Calculated properties

DD-PBE0 on HSE06 geometries predicts that the Ge–Si complex (Ge_{Si}–Si_{i}) in c-elemental silicon (charge +1, spin 1/2, about Cs symmetry, nucleus: Si with 4 Si at 2.35 to 2.38 Å, 3.06 Å from the atom with the most spin, mean of 2 alike) (remark: this charge is never the stable one) has a N↑ − N↓ in the atom's Voronoi cell of 0.022 electrons.
r²SCAN-D4/SMD//B3LYP-D4 with no outer waters gives the ligand exchange [WO2(OH)2(H2O)2] + C3H6O3 → [WO(C3H4O3)(OH)2(H2O)] + 2 H2O in water (ligand, in any protonation state: L-lactate) (remark: not checked against measurements, and ωB97M-V/SMD's mean absolute error on binding constants is 8.1 log units) a log K at 25 °C of 5.2.
r²SCAN on r²SCAN+rVV10 geometries gives the reaction Si-O + H2 → Si-H + H-O of one molecule with one Si-O bond in bridged organosilica glass (SiCOH) with 25% CH2 and 75% O bridges (simulated as Si32C16O48H32) (attack on Si bonded to 3 O and 1 C, cleaving one 1.63 Å bond to O that bridges 2 Si at 138°, site chosen for low TS energy) (remark: the same calculation in r2SCAN+rVV10 missed its lab check on reaction energies; the glass is a bond-switching model) an energy of the product minus that of the free molecule plus the empty glass of 1.18 eV.
HSE predicts that the F_O defect in a-In-Ga-O (In/Ga = 2/1) (mean over 3 sites with 3 In around the defect's anion, Fermi level at the conduction band minimum, against ½F2 and ½O2) (remark: a learned potential made the glass; not checked against measurements; some of its traps are shallow in r2SCAN, and may ionise in a larger cell) has a defect formation energy, q = -1 of 1.32 eV.
r²SCAN predicts that Cl_O in amorphous In-Ga-Zn-O (In:Ga:Zn = 1:2:1) (charge -1, as a chloride ion, with two electrons trapped near it, with Cl bonded to Zn at 2.34 Å, In at 2.55 Å, In at 2.70 Å, Ga at 2.70 Å) (remark: a learned potential made the glass; in a larger cell the conduction band may take its electrons) has a highest harmonic vibrational frequency of the defect atoms (host fixed) of 294 cm⁻¹ and a Bader charge of that Cl of -0.69 e.
ωB97M-V//r²SCAN+rVV10 predicts that GaMe3 adsorbed on AlN(0001), with NH2 on three in four of the top Al atoms and NH3 on the rest (1.00 intact molecules per nm²) (remark: not checked against measurements; the slab has an unscreened polarization field) has an electronic adsorption energy ΔE_ads, exothermic negative of -0.84 eV.
PBEsol ΔSCF on r²SCAN geometries predicts that Zr incorporated on the Si sublattice (Zr_{Si}) in alpha-quartz silicon(IV) oxide (space group P3221, #154) (charge 0, atom: Si with 4 O at 1.60 to 1.62 Å, 3.3 Å from the defect) (remark: such values missed their lab check; the frozen core may make Si's shifts 10 to 20% too large) has a Si 2p core-level shift relative to the perfect crystal of -0.37 eV.
HSE06 on r²SCAN+rVV10 geometries gives Mg in place of Al paired with Hf in place of Al at the 180° domain wall on (10-10) in wurtzite AlN (the zigzag inversion boundary IDB*, charge 0, defect at (0.333, 0.667, 0) and (-0.667, -0.333, 0) of the non-polar parent's cell, one defect per 93 Å² of wall) (remark: not checked against measurements) a binding energy of the defect to the domain wall, positive for attraction of 0.070 eV and an unsigned energy difference of the defect between the two domains of 0.000 eV.
ωB97X-D3(BJ) gives the TS of the addition reaction OsO4(g) + H2O(g) → OsO3(OH)2(g) (singlet-state reaction) an unsigned imaginary frequency ν_i of 1150 cm⁻¹ and a q_Hirshfeld (first reactant fragment) of 0.02 e.
PBE0-D3(BJ) gives the gas-phase reaction Be(OH)2 → Be(OH) + OH (remark: not checked against measurements) a bond dissociation enthalpy at 298 K of 554.3 kJ mol⁻¹ and a ΔS(298 K, 1 bar) for the reaction of 143 J/(mol K).
r²SCAN+rVV10 gives the band of the bend of OH bonded to two Hf (the lower in wavenumber of 2 such; one mode per cell) at the reacting site before the step O-H* + SiMe2(NMe2)2 → O-SiMe2(NMe2)* + HNMe2 on hydroxylated m-HfO2(-111) surface (OH coverage: 2.3 nm⁻² terminal, 2.3 nm⁻² bridging) (computational cell 1.3 nm² in area) (remark: not checked against measurements) an IR band intensity per simulation cell (electric field along the surface normal) of 35 km/mol.
RPBE-D3//r²SCAN+rVV10 gives RuCp2 adsorbed on bare monoclinic WO3(001) (0.92 intact molecules per nm²) (remark: not checked against measurements; the gap nearly closes, so it's sensitive to the cell and method) an electronic adsorption energy ΔE_ads, exothermic negative of -0.85 eV.